Computed values

crystal; system; functional; remark; result
Ga-Zn-O in the amorphous phase (Ga:Zn at. ratio 1:5); "Zn atom (bonded to 4 O; 2.58 Å from the defect) at interstitial H (charge +1; as a hydroxyl; nearest metals Zn at 2.4 Å, Zn at 2.5 Å, Zn at 2.6 Å, Zn at 2.6 Å and Ga at 2.8 Å)"; LAK on r2SCAN geometries; "such values missed their lab check; a learned potential made the glass"; ⁶⁷Zn NQCC (C_Q) -17.3 MHz
Ga-Zn-O in the amorphous phase (Ga:Zn at. ratio 1:2); "Zn atom (bonded to 5 O; 3.20 Å from the defect) at interstitial H (charge -1; as a hydroxyl; nearest metals Zn at 2.4 Å, Zn at 2.5 Å, Ga at 2.6 Å, Zn at 2.7 Å and Ga at 3.2 Å)"; LAK on r2SCAN geometries; "such values missed their lab check; a learned potential made the glass; the structure isn't a minimum in HSE06; metals trap two of the electrons, and in HSE06 such forms are almost never as stable as charge +1; includes a lasting rearrangement of the glass"; ⁶⁷Zn NQCC (C_Q) 10.8 MHz
In-Zn-O in the amorphous phase (In:Zn at. ratio 1:5); "Zn atom (with a share of the trapped electrons; neighbours O at 1.97, 2.04 and 2.16 Å; nearest metal In at 2.61 Å; 3.68 Å from the defect) at an O vacancy holding one H (charge -1; as H on metal; the missing O was bonded to 2 In and 2 Zn; nearest metals Zn at 1.8 Å, In at 2.3 Å, In at 2.4 Å, Zn at 2.7 Å and Zn at 3.6 Å)"; HSE06 on r2SCAN geometries; "such values missed their lab check; a learned potential made the glass; it may ionize in a larger cell; metals trap two of the electrons, and in HSE06 such forms are almost never as stable as charge +1; the sign means little, as η is near 1"; "⁶⁷Zn NQCC (C_Q) -12.3 MHz; η_Q 0.99"